| Compound | Symmetry | Case | Theory | Remark | Result |
|---|---|---|---|---|---|
| La3CrAlS7 | P63 | neutral S interstitial, 24-atom cell | r²SCANh | - | total magnetization of the cell 8 μB; highest spin moment of any atom 3.528 μB |
| Au3Sn2Sb | C2/c | (110) surface, 13.1 Å film | DFT (PBEsol) | - | surface formation energy 0.75 J/m² |
| MgLa2 | P4/mmm | (110) surface, 10.6 Å film | PET-OMat-S (machine-learned potential) | - | surface formation energy 0.62 J/m² |
| Sn₂Te₂Se | R-3m, rhombohedral | - | rVV10 | - | volume 31.2 Å³ per atom |
| LiMn3S4F2 | P-3m1 | Ge substituting for Mn (next to 3 F and 3 S), 1 in 9 | DFT (r2SCAN) | - | density of states within about 0.4 eV of the Fermi energy 0.226 states/eV per atom; electron spin polarization in an energy window around E_F 97.41 %; total magnetization of the cell 31 μB; highest spin moment of any atom 4.178 μB |
| Sc₂GaAl₃N₆ | P3m1, trigonal | v_Sc⁰ (site 1 of 2), 48 atoms/cell | DFT (r2SCAN) | doubtful: the moment doesn't fit the electron count, so bands are partly filled on this k-mesh | total magnetization of the cell 2.306 μB; highest spin moment of any atom 0.275 μB |
| BaWN₃ | P1, triclinic | C_N (site 5 of 6), substitution level 1/18 | r²SCAN+rVV10 | - | substitution energy 1.38 eV |
| Mg4NiZn | Fmmm | Cd substituting for Mg (site 2 of 2), 1 in 16 | HSE12 | - | density of states within about 0.4 eV of the Fermi energy 0.299 states/eV per atom |